Computed values

DFT (LDA) predicts that orthorhombic ordered Hf0.75Zr0.25 (space group Pmm2, #25) has a density of states N(E) averaged over approximately E_F ± 0.2 eV of 0.830 states/eV per atom and a Fermi-surface average of v_F of 3.200 10⁵ m/s.

DFT (LDA) predicts that cubic ordered InSe0.75S0.25 (space group Pm-3m, #221) (-1.5% uniaxial strain along [111]) has a density of states N(E) averaged over approximately E_F ± 0.2 eV of 0.505 states/eV per atom, an E_strain of 0.438 meV per atom and a longitudinal stress in uniaxial tension (+) or compression (−) of -0.498 GPa.

DFT-PBE predicts that trigonal PtCoIrSi6 (space group P3m1, #156) (at 4.5 GPa) has a density of states N(E) averaged over approximately E_F ± 0.2 eV of 0.253 states/eV per atom.

DFT-PBEsol predicts that rhombohedral Ni2TiBaSb2 (space group R3m, #160) (+1% uniaxial strain along [0001]) has a density of states N(E) averaged over approximately E_F ± 0.2 eV of 0.464 states/eV per atom and an E_strain of 0.589 meV per atom.

MS2 predicts that 1T-titanium diselenide (at 2 GPa) has a density of states N(E) averaged over approximately E_F ± 0.2 eV of 0.258 states/eV per atom and a Fermi-surface average of v_F of 4.363 10⁵ m/s.

DFT-PBE gives rhombohedral YLuPBi (space group R3m, #160) a density of states N(E) averaged over approximately E_F ± 0.2 eV of 0.269 states/eV per atom and a Fermi-surface average of v_F of 5.802 10⁵ m/s.

DFT-PBE predicts that Ti3Co3GeSi2 (space group P-6) (-2.4% uniaxial strain along [1-100]) has a density of states N(E) averaged over approximately E_F ± 0.2 eV of 0.673 states/eV per atom.

PW91 predicts that cubic BiHg3 (space group Fm-3m, #225) (remark: doubtful) has a density of states N(E) averaged over approximately E_F ± 0.2 eV of 0.482 states/eV per atom.

DFT-PBEsol gives an isolated sheet of VMoS4 (-1.6% uniaxial strain in its plane, at right angles to a shortest lattice vector) a density of states N(E) averaged over approximately E_F ± 0.2 eV of 0.533 states/eV per atom, an E_strain of 2.395 meV per atom and a uniaxial stress (tension positive) of -1.732 N/m.

DFT-PBEsol predicts that CoFe3 (space group P4/mmm) (+1.5% biaxial strain in the (001) plane) has a density of states N(E) averaged over approximately E_F ± 0.2 eV of 0.625 states/eV per atom, a Fermi-surface average of v_F of 3.294 10⁵ m/s, a spin polarisation in the vicinity of the Fermi level of -6.67 %, a largest single-site spin moment (m_max) of 2.552 Bohr magnetons and an average in-plane stress (tensile positive) of 3.913 GPa.

DFT-PBEsol predicts that tetragonal ZrTi2CN2 (space group I4/mmm, #139) (-3% biaxial strain in the (110) plane) has a density of states N(E) averaged over approximately E_F ± 0.2 eV of 0.354 states/eV per atom, an E_strain of 43.05 meV per atom and an average in-plane stress (tensile positive) of -23.35 GPa.

LDA (VWN) gives hexagonal palladium antimonide (space group P63/mmc, #194) (started as wurtzite) a density of states N(E) averaged over approximately E_F ± 0.2 eV of 0.673 states/eV per atom.